Compound; System; Functional; Remark; Result
clean AlAs(001)-c(4×4)β; reaction H2S(g) → SH* + H* (dissociative adsorption) at the two atoms of one dimer (bare As and bare As), the dimer is the middle one of its block, 1.28 nm² cell; transition-state theory on RPBE//r2SCAN+rVV10; r2SCAN+rVV10 missed its lab check on barriers; "decadic logarithm of the rate of passage over the barrier (s⁻¹ per empty site) starting from gas at 1 Torr and 400 °C -8.3; decadic logarithm of the rate of passage over the barrier (s⁻¹ per empty site) starting from gas at 1 Torr and 550 °C -6.2; decadic logarithm of the rate of passage over the barrier (s⁻¹ per empty site) starting from gas at 1 Torr and 700 °C -4.7"
Si(111), with one H on each top Si atom; etch step (*Si)GeI3 + H2O(g) → *SiH + GeI3(OH)(g) (H2O breaking the last Ge-Si back bond), 1.15 nm² cell; transition-state theory on r2SCAN+rVV10; "this method missed its lab check on barriers; a lower path may exist; a structure isn't fully relaxed"; "log base 10 of the number of barrier crossings per second per open site from the gas at 25 °C and 1 Torr -30.4; log base 10 of the number of barrier crossings per second per open site from the gas at 250 °C and 1 Torr -16.2; log base 10 of the number of barrier crossings per second per open site from the gas at 600 °C and 1 Torr -8.5; log base 10 of the per-second reaction rate constant of the adsorbed species at 25 °C -25.7; log base 10 of the per-second reaction rate constant of the adsorbed species at 250 °C -10.0; log base 10 of the per-second reaction rate constant of the adsorbed species at 600 °C -1.7"
Ge(001) surface with a 2×1 surface unit cell and F termination; "reaction H2(g) + F* → H* + HF(g) (exchange with a surface group; the two bonds swap partners) at a surface Ge atom, surface cell area 2.56 nm²"; transition-state theory on r2SCAN+rVV10; not checked against measurements; "decadic logarithm of the rate per available site in 1/s, from the gas phase over the barrier, at 1 Torr and 300 °C -8.5; decadic logarithm of the rate per available site in 1/s, from the gas phase over the barrier, at 1 Torr and 400 °C -6.6; decadic logarithm of the rate per available site in 1/s, from the gas phase over the barrier, at 1 Torr and 500 °C -5.2"
clean (110) surface of GaP; etch step CH3Cl(g) → CH3 (on 1 P) + Cl (on 1 Ga) (CH3Cl breaking its C-Cl bond), surface unit cell of 1.25 nm²; transition-state theory on r2SCAN+rVV10; not checked against measurements; "log10 of the rate in s⁻¹ at which a free site reacts over the barrier with the gas at 1 Torr, 25 °C -0.3; log10 of the rate in s⁻¹ at which a free site reacts over the barrier with the gas at 1 Torr, 250 °C 0.6; log10 of the rate in s⁻¹ at which a free site reacts over the barrier with the gas at 1 Torr, 600 °C 1.3; log10 of the kinetic constant in s⁻¹ for the adsorbed molecule passing over the barrier at 25 °C 1.1; log10 of the kinetic constant in s⁻¹ for the adsorbed molecule passing over the barrier at 250 °C 5.8; log10 of the kinetic constant in s⁻¹ for the adsorbed molecule passing over the barrier at 600 °C 8.3"
hydroxylated (101) surface of α-cristobalite SiO2, 4.9 OH nm⁻², all single silanols; "reaction O-Mn(EtCp)* + H2O → O-Mn(OH)* + EtCpH (co-reactant's ligand exchange; following O-H* + Mn(EtCp)2 → O-Mn(EtCp)* + EtCpH; the grafted Mn is bonded to one O and one OH of the surface), surface cell area 1.63 nm²"; transition-state theory on rev-vdW-DF2//r2SCAN+rVV10; "r2SCAN+rVV10 missed its lab check on barriers; the products lie above the transition state"; "decadic logarithm of the rate per available site in 1/s, from the gas phase over the barrier, at 1 Torr and 100 °C 3.1; decadic logarithm of the rate per available site in 1/s, from the gas phase over the barrier, at 1 Torr and 200 °C 2.8; decadic logarithm of the rate per available site in 1/s, from the gas phase over the barrier, at 1 Torr and 300 °C 2.6; decadic logarithm of the rate per available site in 1/s, from the gas phase over the barrier, at 1 Torr and 400 °C 2.5; log10[k(100 °C)/s⁻¹], starting from the adsorbed state 5.9; log10[k(200 °C)/s⁻¹], starting from the adsorbed state 7.2"
β-Si3N4(0001) functionalized with 6.0 NH2 and 6.0 NH per square nanometer; reaction N-H* + SiH3Cl → N-SiH3* + HCl (first ligand exchange), 1.50 nm² surface cell; transition-state theory on RPBE//r2SCAN+rVV10; r2SCAN+rVV10 missed its lab check on barriers; "decadic logarithm of the rate of passage over the barrier (s⁻¹ per empty site) starting from gas at 1 Torr and 100 °C -12.6; decadic logarithm of the rate of passage over the barrier (s⁻¹ per empty site) starting from gas at 1 Torr and 200 °C -9.8; decadic logarithm of the rate of passage over the barrier (s⁻¹ per empty site) starting from gas at 1 Torr and 300 °C -7.9; decadic logarithm of the rate of passage over the barrier (s⁻¹ per empty site) starting from gas at 1 Torr and 400 °C -6.5"
InP(001)-(2×2), H-covered; "reaction Zn(CH3)2(g) + H* → ZnCH3* + CH4(g) (exchange with a surface group; the molecule's C atom bonds to the surface group's H atom, and the rest of the molecule stays on the surface) at a surface P atom, one H atom per surface dimer, 1.39 nm² supercell"; transition-state theory on rev-vdW-DF2//r2SCAN+rVV10; not checked against measurements; "decadic logarithm of the rate per available site in 1/s, from the gas phase over the barrier, at 1 Torr and 400 °C -2.1; decadic logarithm of the rate per available site in 1/s, from the gas phase over the barrier, at 1 Torr and 550 °C -1.3; decadic logarithm of the rate per available site in 1/s, from the gas phase over the barrier, at 1 Torr and 700 °C -0.7; log10[k(400 °C)/s⁻¹], starting from the adsorbed state 5.7; log10[k(550 °C)/s⁻¹], starting from the adsorbed state 6.9; log10[k(700 °C)/s⁻¹], starting from the adsorbed state 7.8"
Si0.5Ge0.5(100)-(2×1) surface, each dimer atom capped by one Cl; etch step (*Ge)(*Si)(*SiCl)GeCl + Cl(g) → (*Ge)(*SiCl)GeCl2 + *Si• (Cl• breaking the Ge-Si back bond, from the Ge side), at a site where one Ge atom starts bonded to Cl at 2.16, Si at 2.41, Si at 2.47, Ge at 2.44 Å, 1.22 nm² cell; transition-state theory on HSE06-D3(BJ)//r2SCAN+rVV10 with a ωB97M-V cluster correction; "r2SCAN+rVV10 missed its lab check on barriers; one random arrangement of the alloy; other bonds change too; semilocal DFT tends to lower or remove radicals' barriers; the saddle may be that of another motion; without the halogen atom's spin-orbit coupling"; "log10 of the rate in s⁻¹ at which a free site reacts over the barrier with the gas at 1 Torr, 25 °C 4.6; log10 of the rate in s⁻¹ at which a free site reacts over the barrier with the gas at 1 Torr, 250 °C 4.3; log10 of the rate in s⁻¹ at which a free site reacts over the barrier with the gas at 1 Torr, 600 °C 4.1"